DFT results

Task: estimate the transition-state theory on ωB97M-V//r²SCAN+rVV10 result for H2 adsorbed on a full inhibitor layer of methanesulfonic acid (bound by MeSO3H + OH* → CH3SO3* + H2O; 0.7 per nm²) on model SiOCH: methylated a-SiO2, 2.8 Si-CH3 nm⁻², 1.4 OH nm⁻² (1.45 nm² periodic slab model) (remark: r2SCAN+rVV10 missed its lab check on layers' densities and losses; one patch of a glass that a learned potential made; the slab may have a lower form).
Answer: Arrhenius activation energy for molecular desorption (250 °C) 0.00 eV, log10[k_des,mol (s⁻¹)] at 150 °C 11.9, log10[k_des,mol (s⁻¹)] at 250 °C 12.0, log10[k_des,mol (s⁻¹)] at 350 °C 11.9 and log10[k_des,mol (s⁻¹)] at 450 °C 11.9

Task: estimate the transition-state theory on optB88-vdW//r²SCAN+rVV10 result for tricarbonyl(trimethylenemethane)ruthenium adsorbed on a full inhibitor layer of iodoethane (bound by EtI → C2H5* + I*; 2.7 per nm²), less one molecule per cell, on bare Cu(111) (1.48 nm² cell) (remark: not checked against measurements; with estimated vibrations).
Answer: Arrhenius activation energy for molecular desorption (250 °C) 0.72 eV, log10[k_des,mol (s⁻¹)] at 150 °C 8.9, log10[k_des,mol (s⁻¹)] at 250 °C 10.6 and log10[k_des,mol (s⁻¹)] at 350 °C 11.7

Task: estimate the transition-state theory on optB88-vdW//r²SCAN+rVV10 result for MoO2Cl2 adsorbed on a full inhibitor layer of acetylacetone (enol) (bound by Hacac → C5H7O2* + H*; 2.6 per nm²) on clean C54-TiSi2(001) surface (1.57 nm² periodic slab model) (remark: not checked against measurements; the adsorbed precursor is ionized, so this holds only at about one per cell; the slab has a lower form; with estimated vibrations).
Answer: Arrhenius activation energy for molecular desorption (400 °C) 0.95 eV, log10[k_des,mol (s⁻¹)] at 250 °C 7.2, log10[k_des,mol (s⁻¹)] at 400 °C 9.3 and log10[k_des,mol (s⁻¹)] at 550 °C 10.6

Task: estimate the transition-state theory on r²SCAN+rVV10 result for tetrakis(dimethylamido)hafnium adsorbed on a full inhibitor layer of 1,2,4-triazole (bound by triazole → C2H3N3*; 3.8 per nm²), less one molecule per cell, on bare Ru(0001) (1.57 nm² cell) (remark: not checked against measurements; it binds more strongly between the inhibitors; with estimated vibrations).
Answer: Arrhenius activation energy for molecular desorption (250 °C) 0.94 eV, log10(A_des / s⁻¹) for molecular desorption at 250 °C 19.1, log10[k_des,mol (s⁻¹)] at 150 °C 7.8, log10[k_des,mol (s⁻¹)] at 250 °C 10.0 and log10[k_des,mol (s⁻¹)] at 350 °C 11.4

Task: estimate the transition-state theory on optB88-vdW//r²SCAN+rVV10 result for Mo(CO)6 adsorbed on a full inhibitor layer of acetylacetone (enol) (bound by Hacac → C5H7O2* + ½ H2; 3.3 per nm²), less one molecule per cell, on bare molybdenum(110) (1.54 nm² periodic slab model) (remark: not checked against measurements; with estimated vibrations).
Answer: Arrhenius activation energy for molecular desorption (250 °C) 0.53 eV, log10[k_des,mol (s⁻¹)] at 150 °C 10.1, log10[k_des,mol (s⁻¹)] at 250 °C 11.3 and log10[k_des,mol (s⁻¹)] at 350 °C 12.1

Task: estimate the transition-state theory on r²SCAN+rVV10 result for Mo(CO)6 adsorbed on a full inhibitor layer of 2,2,6,6-tetramethyl-3,5-heptanedione (enol) (bound by Hthd + OH* → C11H19O2* + H2O; 1.8 per nm²), less one molecule per cell, on amorphous Al2O3 with 7.2 OH/nm² (1.11 nm² periodic slab model) (remark: not checked against measurements; one patch of a glass that a learned potential made; the slab has a lower form; with estimated vibrations).
Answer: Arrhenius activation energy for molecular desorption (250 °C) 0.64 eV, log10(A_des / s⁻¹) for molecular desorption at 250 °C 16.4, log10[k_des,mol (s⁻¹)] at 150 °C 8.8, log10[k_des,mol (s⁻¹)] at 250 °C 10.3 and log10[k_des,mol (s⁻¹)] at 350 °C 11.3

Q: What does transition-state theory on ωB97M-V//r²SCAN+rVV10 give for tetrakis(dimethylamido)hafnium adsorbed on a full inhibitor layer of dichlorodimethylsilane (bound by SiMe2Cl2 + H* → SiC2H6Cl* + HCl; 2.6 per nm²), less one molecule per cell, on a-Si3N4 slab terminated by NH2 (4.3 nm⁻²) and NH (4.3 nm⁻²) (1.16 nm² periodic slab model) (remark: not checked against measurements; one patch of a glass that a learned potential made; the slab has a lower form; with estimated vibrations)?
A: The Arrhenius activation energy for molecular desorption (250 °C) is 0.91 eV, the log10[k_des,mol (s⁻¹)] at 150 °C is 8.3, the log10[k_des,mol (s⁻¹)] at 250 °C is 10.4 and the log10[k_des,mol (s⁻¹)] at 350 °C is 11.8.

Q: What does transition-state theory on rev-vdW-DF2//r²SCAN+rVV10 give for aniline adsorbed on W(110) + (2×1)-O(3-fold hollow) at θ = 1/2 (1.13 nm² periodic slab model) (remark: not checked against measurements)?
A: The Arrhenius activation energy for molecular desorption (250 °C) is 1.05 eV, the log10[k_des,mol (s⁻¹)] at 150 °C is 5.4, the log10[k_des,mol (s⁻¹)] at 250 °C is 7.9, the log10[k_des,mol (s⁻¹)] at 350 °C is 9.5 and the log10[k_des,mol (s⁻¹)] at 450 °C is 10.6.

Q: What does transition-state theory on HSE06-D3(BJ)//r²SCAN+rVV10 give for HfCl4 adsorbed on a full inhibitor layer of acetylacetone (enol) (bound by Hacac + OH* → C5H7O2* + H2O; 3.1 per nm²), less one molecule per cell, on amorphous Ta2O5 with 4.7 OH/nm² (1.27 nm² periodic slab model) (remark: not checked against measurements; one patch of a glass that a learned potential made; the slab has a lower form; with estimated vibrations)?
A: The Arrhenius activation energy for molecular desorption (250 °C) is 2.73 eV, the log10[k_des,mol (s⁻¹)] at 150 °C is -15.0, the log10[k_des,mol (s⁻¹)] at 250 °C is -8.8 and the log10[k_des,mol (s⁻¹)] at 350 °C is -4.6.

Q: What does transition-state theory on r²SCAN+rVV10 give for MoCl5 adsorbed on a full inhibitor layer of 3-hexyne (bound by hexyne + H* → C6H11*; 2.5 per nm²), less one molecule per cell, on amorphous HfO2 with 6.7 OH/nm² (1.19 nm² periodic slab model) (remark: not checked against measurements; one patch of a glass that a learned potential made; with estimated vibrations)?
A: The Arrhenius activation energy for molecular desorption (400 °C) is 1.71 eV, the log10(A_des / s⁻¹) for molecular desorption at 400 °C is 18.8, the log10[k_des,mol (s⁻¹)] at 250 °C is 2.3, the log10[k_des,mol (s⁻¹)] at 400 °C is 6.0 and the log10[k_des,mol (s⁻¹)] at 550 °C is 8.3.

Task: estimate the transition-state theory on r²SCAN+rVV10 result for H2 adsorbed on bare WC(0001), ending in W (0.88 nm² periodic slab model) (remark: not checked against measurements).
Answer: Arrhenius activation energy for molecular desorption (250 °C) 0.45 eV, log10(A_des / s⁻¹) for molecular desorption at 250 °C 14.5, log10[k_des,mol (s⁻¹)] at 150 °C 9.1, log10[k_des,mol (s⁻¹)] at 250 °C 10.2, log10[k_des,mol (s⁻¹)] at 350 °C 10.9 and log10[k_des,mol (s⁻¹)] at 450 °C 11.4

Q: What does transition-state theory on r²SCAN+rVV10 give for HfCl4 adsorbed on Co(0001) with 1 ML of H in fcc hollow sites (0.84 nm² periodic slab model) (remark: not checked against measurements; another reaction may be faster)?
A: The Arrhenius activation energy for molecular desorption (250 °C) is 0.37 eV, the log10(A_des / s⁻¹) for molecular desorption at 250 °C is 16.1, the log10[k_des,mol (s⁻¹)] at 150 °C is 11.6, the log10[k_des,mol (s⁻¹)] at 250 °C is 12.5 and the log10[k_des,mol (s⁻¹)] at 350 °C is 13.1.

Q: What does transition-state theory on optB88-vdW//r²SCAN+rVV10 give for HfCl4 adsorbed on a full inhibitor layer of ethanol (bound by EtOH → C2H5O* + ½ H2; 4.2 per nm²), less one molecule per cell, on bare platinum(111) (1.67 nm² periodic slab model) (remark: not checked against measurements; with estimated vibrations)?
A: The Arrhenius activation energy for molecular desorption (250 °C) is 1.56 eV, the log10[k_des,mol (s⁻¹)] at 150 °C is -1.4, the log10[k_des,mol (s⁻¹)] at 250 °C is 2.2 and the log10[k_des,mol (s⁻¹)] at 350 °C is 4.6.

Q: What does transition-state theory on optB88-vdW//r²SCAN+rVV10 give for trichloro(cyclopentadienyl)hafnium adsorbed on AlN(0001), with NH2 on three in four of the top Al atoms and NH3 on the rest (1.00 nm² cell) (remark: not checked against measurements; the polar slab has an unscreened field)?
A: The Arrhenius activation energy for molecular desorption (250 °C) is 0.65 eV, the log10[k_des,mol (s⁻¹)] at 150 °C is 9.7, the log10[k_des,mol (s⁻¹)] at 250 °C is 11.2, the log10[k_des,mol (s⁻¹)] at 350 °C is 12.2 and the log10[k_des,mol (s⁻¹)] at 450 °C is 12.9.

Task: estimate the transition-state theory on HSE06-D3(BJ)//r²SCAN+rVV10 result for GeH4 adsorbed on Si0.5Ge0.5(100)-(2×1):Cl (1 Cl per dimer atom) (1.22 nm² periodic slab model) (remark: not checked against measurements; one random arrangement of the alloy).
Answer: Arrhenius activation energy for molecular desorption (250 °C) 0.07 eV, log10[k_des,mol (s⁻¹)] at 150 °C 12.4, log10[k_des,mol (s⁻¹)] at 250 °C 12.6, log10[k_des,mol (s⁻¹)] at 350 °C 12.7 and log10[k_des,mol (s⁻¹)] at 450 °C 12.7

Q: What does transition-state theory on ωB97M-V//r²SCAN+rVV10 give for HfCl4 adsorbed on a full inhibitor layer of (dimethylamino)trimethylsilane (bound by SiMe3(NMe2) + H* → SiC3H9* + C2H7N; 2.5 per nm²), less one molecule per cell, on amorphous Si2N2O (1.7 NH2/nm², 3.4 OH/nm², 3.4 NH/nm²) (1.18 nm² periodic slab model) (remark: not checked against measurements; one patch of a glass that a learned potential made; the slab has a lower form; with estimated vibrations)?
A: The Arrhenius activation energy for molecular desorption (250 °C) is 1.23 eV, the log10[k_des,mol (s⁻¹)] at 150 °C is 3.8, the log10[k_des,mol (s⁻¹)] at 250 °C is 6.6 and the log10[k_des,mol (s⁻¹)] at 350 °C is 8.5.

Task: estimate the transition-state theory on optB88-vdW//r²SCAN+rVV10 result for bis(cyclopentadienyl)ruthenium adsorbed on Cu2O(100) slab with 5.6 bridge-bonded OH per nm² (native Cu oxide model) (1.43 nm² periodic slab model) (remark: not checked against measurements).
Answer: Arrhenius activation energy for molecular desorption (250 °C) 0.76 eV, log10[k_des,mol (s⁻¹)] at 150 °C 7.3, log10[k_des,mol (s⁻¹)] at 250 °C 9.0, log10[k_des,mol (s⁻¹)] at 350 °C 10.2 and log10[k_des,mol (s⁻¹)] at 450 °C 11.0

Q: What does transition-state theory on optB88-vdW//r²SCAN+rVV10 give for MoCl5 adsorbed on a full inhibitor layer of butanal (bound by butanal → C4H7O* + ½ H2; 5.6 per nm²) on bare TiN(100) (1.78 nm² cell) (remark: not checked against measurements; each molecule is taken to wait as the bound ion; the adsorbed precursor is ionized, so this holds only at about one per cell; with estimated vibrations)?
A: The Arrhenius activation energy for molecular desorption (400 °C) is 1.27 eV, the log10[k_des,mol (s⁻¹)] at 250 °C is 4.5, the log10[k_des,mol (s⁻¹)] at 400 °C is 7.3 and the log10[k_des,mol (s⁻¹)] at 550 °C is 9.0.

Q: What does transition-state theory on r²SCAN+rVV10 give for MoCl5 adsorbed on a full inhibitor layer of bis(dimethylamino)dimethylsilane (bound by SiMe2(NMe2)2 + 2 H* → SiC4H13N* + C2H7N; 2.0 per nm²), less one molecule per cell, on amorphous WO3 with 4.1 OH per nm² (a model of tungsten's native oxide) (1.46 nm² cell) (remark: not checked against measurements; one patch of a glass that a learned potential made; with estimated vibrations)?
A: The Arrhenius activation energy for molecular desorption (400 °C) is 1.77 eV, the log10(A_des / s⁻¹) for molecular desorption at 400 °C is 17.3, the log10[k_des,mol (s⁻¹)] at 250 °C is 0.2, the log10[k_des,mol (s⁻¹)] at 400 °C is 4.1 and the log10[k_des,mol (s⁻¹)] at 550 °C is 6.5.

Task: estimate the transition-state theory on ωB97M-V//r²SCAN+rVV10 result for MoO2Cl2 adsorbed on a-MoO3 surface (4.1 OH nm⁻²) representing the native oxide of molybdenum (1.46 nm² periodic slab model) (remark: not checked against measurements; one patch of a glass that a learned potential made).
Answer: Arrhenius activation energy for molecular desorption (250 °C) 0.58 eV, log10[k_des,mol (s⁻¹)] at 150 °C 10.6, log10[k_des,mol (s⁻¹)] at 250 °C 12.0 and log10[k_des,mol (s⁻¹)] at 350 °C 12.9

Q: What does transition-state theory on r²SCAN+rVV10 give for TiCl4 adsorbed on a full inhibitor layer of butanethiol (bound by BuSH + OH* → C4H9S* + H2O; 2.7 per nm²) on amorphous TiO2 with 4.1 OH per nm² (1.46 nm² cell) (remark: not checked against measurements; one patch of a glass that a learned potential made; with estimated vibrations)?
A: The Arrhenius activation energy for molecular desorption (250 °C) is 1.60 eV, the log10(A_des / s⁻¹) for molecular desorption at 250 °C is 17.1, the log10[k_des,mol (s⁻¹)] at 150 °C is -1.9, the log10[k_des,mol (s⁻¹)] at 250 °C is 1.7 and the log10[k_des,mol (s⁻¹)] at 350 °C is 4.2.

Task: estimate the transition-state theory on ωB97M-V//r²SCAN+rVV10 result for HfCl4 adsorbed on a full inhibitor layer of ethanol (bound by EtOH + OH* → C2H5O* + H2O; 4.5 per nm²), less one molecule per cell, on hydroxylated monoclinic ZrO2(-111) with 4.5 bridging OH nm⁻² (1.33 nm² periodic slab model) (remark: not checked against measurements; with estimated vibrations).
Answer: Arrhenius activation energy for molecular desorption (250 °C) 3.21 eV, log10[k_des,mol (s⁻¹)] at 150 °C -21.0, log10[k_des,mol (s⁻¹)] at 250 °C -13.7 and log10[k_des,mol (s⁻¹)] at 350 °C -8.7

Q: What does transition-state theory on r²SCAN+rVV10 give for tetrakis(dimethylamido)hafnium adsorbed on a full inhibitor layer of aniline (bound by aniline → C6H6N* + ½ H2; 4.3 per nm²), less one molecule per cell, on clean (110) surface of NiAl (0.92 nm² periodic slab model) (remark: not checked against measurements; crowded by its periodic images; with estimated vibrations)?
A: The Arrhenius activation energy for molecular desorption (250 °C) is 0.72 eV, the log10(A_des / s⁻¹) for molecular desorption at 250 °C is 19.1, the log10[k_des,mol (s⁻¹)] at 150 °C is 10.5 and the log10[k_des,mol (s⁻¹)] at 250 °C is 12.2.